{"formula": "MgHfPdCu", "sg": "F-43m", "xc": "DFT (r2SCAN)", "R(450 nm) [%]": 36, "R(550 nm) [%]": 35, "R(633 nm) [%]": 52, "R(650 nm) [%]": 55}
{"formula": "CaRu2GeSi", "sg": "#107", "xc": "DFT (r2SCAN)", "ε′(633 nm)": 2.9, "imaginary part of the relative permittivity at 633 nm": 15}
{"formula": "Ba4NTe2", "sg": "#139", "xc": "r²SCAN+rVV10", "stiffness matrix element C11 [GPa]": 65.6, "stiffness matrix element C12 [GPa]": 12.6, "stiffness matrix element C13 [GPa]": 21.5, "stiffness matrix element C33 [GPa]": 73.8, "stiffness matrix element C44 [GPa]": 5.4, "stiffness matrix element C66 [GPa]": 16.5}
{"formula": "CaPd5As2", "sg": "Immm", "xc": "DFT (r2SCAN)", "density of states at the Fermi level [per eV per atom]": 0.64}